First-principles data

At the r2SCAN level, tetragonal Sc2Cu2In (P4/mbm, #127) shows a shear modulus of elasticity of 50 GPa and a modulus of elasticity of 126 GPa.
At the r2SCAN level, monoclinic TaGeAs (C2/m, #12) shows a shear modulus of elasticity of 82 GPa and a modulus of elasticity of 202 GPa.
At the r²SCAN+rVV10 level, monoclinic HgIn2S3I2 (C2, #5) shows a shear modulus of elasticity of 11 GPa and a modulus of elasticity of 29 GPa.
At the r²SCAN+rVV10 level, orthorhombic NO2F (Cmcm, #63) shows a shear modulus of elasticity of 5 GPa and a modulus of elasticity of 12 GPa.
According to r²SCAN+rVV10, orthorhombic GeIrSe (Pca2_1, #29) has a shear modulus of elasticity of 25 GPa and a modulus of elasticity of 72 GPa.
At the r²SCAN+rVV10 level, rhombohedral AgSbS2 (R-3, #148) shows a shear modulus of elasticity of 16 GPa and a modulus of elasticity of 41 GPa.
At the r2SCAN level, hexagonal CoBeB (P-62m, #189) shows a shear modulus of elasticity of 122 GPa and a modulus of elasticity of 313 GPa.
At the r2SCAN level, orthorhombic TlCdSbS3 (Pmn2_1, #31) shows a shear modulus of elasticity of 8 GPa and a modulus of elasticity of 22 GPa.
At the r²SCAN+rVV10 level, 1T-MoS2 (P-3m1, #164) shows a shear modulus of elasticity of 38 GPa and a modulus of elasticity of 92 GPa. In experiments on MoS2 (phase not stated), the Young's modulus is 270 GPa (single and few-layer).
At the r²SCAN+U level, rhombohedral NiPd3O6 (R3, #146) shows a shear modulus of elasticity of 69 GPa and a modulus of elasticity of 186 GPa.
At the r2SCAN level, tetragonal MgHgZnP2 (I4_1/acd, #142) shows a shear modulus of elasticity of 27 GPa and a modulus of elasticity of 69 GPa.
At the r²SCAN+rVV10 level, tetragonal NaMgSb (P4/nmm, #129) shows a shear modulus of elasticity of 18 GPa and a modulus of elasticity of 46 GPa.
At the r2SCAN level, YHfN2 (Pmmn) shows a shear modulus of elasticity of 162 GPa and a modulus of elasticity of 390 GPa.
At the r²SCAN+rVV10 level, orthorhombic Al5Sb3Te3 (Pmm2, #25) shows a shear modulus of elasticity of 23 GPa and a modulus of elasticity of 59 GPa.
At the r²SCAN+rVV10 level, Be2PH (R-3m) shows a shear modulus of elasticity of 58 GPa and a modulus of elasticity of 141 GPa.
At the r2SCAN level, tetragonal Fe3Cu3Zn2 (P4/mmm, #123) shows a shear modulus of elasticity of 44 GPa and a modulus of elasticity of 119 GPa.
According to r2SCAN, Mg4Nb2O9 (P-3c1) has a shear modulus of elasticity of 80 GPa and a modulus of elasticity of 206 GPa.
At the r2SCAN level, orthorhombic MnCo2B4 (Immm, #71) shows a shear modulus of elasticity of 162 GPa and a modulus of elasticity of 403 GPa.
At the r2SCAN level, hexagonal Ti3Ta2Ge3 (P6_3/mcm, #193) shows a shear modulus of elasticity of 67 GPa and a modulus of elasticity of 175 GPa.
At the r2SCAN level, rhombohedral Cu4Cd2Zn (R-3, #148) shows a shear modulus of elasticity of 33 GPa and a modulus of elasticity of 90 GPa.
At the r2SCAN level, GaAlN2 (R3m) shows a shear modulus of elasticity of 121 GPa and a modulus of elasticity of 304 GPa.
At the r2SCAN level, Cs2SnGe (P-42c) shows a shear modulus of elasticity of 5 GPa and a modulus of elasticity of 13 GPa.
According to r2SCAN, MgInAlSnSb4 (I-4) has a shear modulus of elasticity of 22 GPa and a modulus of elasticity of 57 GPa.
According to r2SCAN, trigonal InCrTe2 (P-3m1, #164) has a shear modulus of elasticity of 19 GPa and a modulus of elasticity of 50 GPa.